Computed values

[N12] ScAg2Zn (space group P4mm, #99), (110) surface plane, 9.4 Å slab: workfunction = 3.54 eV
[PBEsol] MnFe2Ni3 (space group P4/nmm), (100) surface, 7.0 Å film: workfunction = 4.63 eV
[TM] ordered ZrIn0.5Al0.5 (space group I-4m2, #119), (100) surface plane, 8.3 Å slab: workfunction = 3.82 eV
[PBEsol] ZnInSn (space group F-43m, #216), (110) surface plane, 9.3 Å slab: workfunction = 4.13 eV
[PBEsol] CaY4Pt5, (101) slab, film thickness ~10 Å, {510}-oriented with respect to the parent cubic axes, Ni in place of the outermost Pt: workfunction = 3.62 eV
[HSE12] VSnS4 (space group P21/c, #14), (001) surface plane, 9.3 Å slab (remark: doubtful: this k-mesh is coarse for a metal): workfunction = 4.78 eV
[r2SCAN] AgIn4 (space group I4/m), (100) surface, 6.9 Å film: workfunction = 4.22 eV
[HSEsol] Y3Ir2NiAl3 (space group P-62m), (10-10) surface, 17.9 Å film: workfunction = 3.10 eV
[optB88-vdW] Sc5Ir4In (space group P4/mmm, #123), (110) surface plane, 8.8 Å slab: workfunction = 3.52 eV
[HSEsol] Au3Cu (space group R-3m, #166), (11-20) surface plane, 8.5 Å slab: workfunction = 4.90 eV
[r2SCAN] Mn2FeCo, (11-20) slab, approx. thickness 7 Å, Cr instead of the outermost Mn (remark: doubtful): workfunction = 4.03 eV
[BEEF-vdW] CoNiZnGe (space group F-43m, #216), (110) surface plane, 4.0 Å slab (remark: doubtful): workfunction = 4.77 eV
[SCAN+rVV10] Y3PTe2 (space group P-3m1, #164), (10-10) surface plane, 10.7 Å slab: workfunction = 3.53 eV
[r2SCAN] BaLaBi (space group I4/mmm), (100) surface, 9.9 Å film: workfunction = 2.37 eV
[HISS+SOC] Zr2ZnN (space group R-3m, #166), (11-20) surface plane, 6.5 Å slab: workfunction = 3.08 eV
[SCAN+rVV10] NbPt2Pd6 (space group C2/m, #12), (001) surface plane, 11.8 Å slab: workfunction = 5.10 eV